First-principles data

HSE06 run on wurtzite AlN [P63mc], Au on Al's site, charge -1, spin 1/2, about C3v symmetry, nucleus: Al with 4 N at 1.86 to 1.91 Å, 3.11 Å from the atom with the most spin, mean of 3 alike finished: quadrupole coupling eQVzz/h of ²⁷Al = 4.06 MHz, field-gradient asymmetry η = 0.64, net spin on the atom (in its Voronoi cell) = 0.001 electrons, net s spin on the atom (in its PAW sphere) = -0.001 electrons, net p spin on the atom (in its PAW sphere) = -0.002 electrons, net d spin on the atom (in its PAW sphere) = 0.002 electrons
DD-PBE0 on HSE06 geometries run on α-Al₂O₃ [R3̄c, No. 167], defect pair of Cl replacing O and Zr replacing Al, charge 0, spin 1, about C1 symmetry, nucleus: Al with 6 O at 1.85 to 2.01 Å, 3.47 Å from the atom with the most spin (remark: the ground state is unsure) finished: quadrupole coupling eQVzz/h of ²⁷Al = -6.31 MHz, net spin on the atom (in its Voronoi cell) = 0.005 electrons